{"formula": "TiMoAl₆", "sg": "P4/mmm", "case": "mercury on the aluminum site (next to 8 Al and 4 Ti), site fraction 1/24", "xc": "LDA", "remark": "doubtful: it includes the strain energy of another functional's geometry", "ΔE_sub [eV]": 1.0}